Simulation summary

- Hf0.5Zr0.5O2:Ge (Pca2₁, Ge on 18.8% of cation sites), fully relaxed Hf13Zr13Ge6O64 supercell, one special quasi-random structure: DFT (LDA) (remark: not checked against measurements; the polar phase is strongly distorted) lattice constant a 5.233 Å, lattice constant b 4.930 Å, lattice constant c 4.986 Å
- Si on Ti's site in a stack of monoclinic HfO2(010) between TiN(001) electrodes with 3.7 more O per nm², in the interfacial atomic layer of the electrode at interface 1, 5 N and 1 O nearest neighbours, areal density 9.4×10¹³ cm⁻²: LAK (remark: one site in one model; not checked against measurements) formation energy at the electrode's Fermi level (against Si and hcp Ti) 3.28 eV
- non-crystalline Si3N4 with 4.3 surface NH2 and 4.3 surface NH per square nanometer, reaction N-H* + MoCl5 → N-MoCl4* + HCl at a full inhibitor layer of benzotriazole (bound by benzotriazole + NH2* → C6H4N3* + NH3; 3.4 per nm²), supercell area of 1.16 nm²: r2SCAN+rVV10 (remark: an unconfirmed saddle; one patch of a glass that a learned potential made; the slab has a lower form) reacting Mo-N distance at the transition state 2.04 Å, reacting N-H distance at the transition state 1.43 Å, reacting Mo-Cl distance at the transition state 2.86 Å, reacting H-Cl distance at the transition state 1.45 Å
- H loss from cyclic CH2CH2CH2CH2CH* to cyclic CH2CH2CH2CHCH* and adsorbed H on Al-terminated RuAl(100): rev-vdW-DF2 C-H distance in the transition state (breaking bond) 1.95 Å, magnitude of the transition state's imaginary frequency (rigid slab) 326 cm-1, net Bader charge on the adsorbate in the transition state -0.89 e, zero-point correction to the forward barrier -0.13 eV